Calculated properties

Compound, Case, Functional, Remark, Result
RuF* dissociation to Ru* and F* on Ru(0001) at a preadsorbed O coverage of 11.8 nm⁻², in-plane cell area 1.02 nm², harmonic transition-state theory on rev-vdW-DF2, "this method missed its lab check on clean surfaces' barriers; the products may have a lower form, or attract", "log10 of the backward rate constant in s⁻¹ (300 °C, per site at unit coverages) 13.1"
hydroxylated (-111) surface of monoclinic HfO2 with 2.3 terminal and 2.3 bridging OH groups per nm², "C atom (bonded to H, N and C; one of 2 alike) of intact adsorbed pyridine, areal coverage of 0.76 per square nanometer", r2SCAN+rVV10, -, bond length C-H 1.08 Å; bond length C-N 1.35 Å; bond length C-C 1.38 Å; height above the adsorbate-free surface's top heavy atom 1.4 Å